First-principles data

At the PBE+D3(BJ) level, GaAlNAs [R3m] (+1% uniaxial strain along [0001], other dimensions held) shows a calculated band gap of 0.00 eV.

According to DFT-PBE, a sheet of ordered W0.5Mo0.5Te2 (under an in-plane biaxial strain of -1.2%) has a calculated band gap of 1.10 eV.